According to transition-state theory on RPBE//r2SCAN+rVV10, the etch step (*Si)2(*SiH)Si(NH2) + H2O(g) → (*Si)2Si(NH2)(OH) + *SiH2 (H2O breaking the Si-Si dimer bond) on H-terminated Si(100)-(2×1) (one H per dimer atom) (supercell cross-section 1.18 nm²) (remark: r2SCAN+rVV10 missed its lab check on barriers) has a decadic logarithm of the barrier-crossing frequency per vacant site in s⁻¹ from the gas at 1 Torr and 25 °C of -24.0, a decadic logarithm of the barrier-crossing frequency per vacant site in s⁻¹ from the gas at 1 Torr and 250 °C of -12.9 and a decadic logarithm of the barrier-crossing frequency per vacant site in s⁻¹ from the gas at 1 Torr and 600 °C of -6.9.